DFT results

Within r2SCAN-D4//ωB97X-D3(BJ), the precursor complex in the gas-phase ligand metathesis of AlH2F with BH3 giving AlH3 and BH2F (multiplicity = 1) (remark: not checked against measurements) is found to have an enthalpy relative to the separated reactants at 298 K of -178.8 kJ mol⁻¹.
Within harmonic transition-state theory on optB88-vdW//rev-vdW-DF2, cyclo[C(CH2CH3)(SiI2)CHCHCHCH]* → (EtCp)* + SiI2* on the Ni/Si-terminated NiSi(010) surface (axes b < a < c) (remark: the same calculation in rev-vdW-DF2 missed its lab check on barriers; a lower path, on which other bonds change too, may exist; only an estimate, as no saddle converged) is found to have a log10 of the forward rate coefficient in s⁻¹ at 200 °C of 1.9, a log10 of the forward rate coefficient in s⁻¹ at 300 °C of 4.1, a log10 of the forward rate coefficient in s⁻¹ at 400 °C of 5.6 and a log10 of the reverse reaction rate per site in s⁻¹ at unit coverages and 300 °C of -0.1.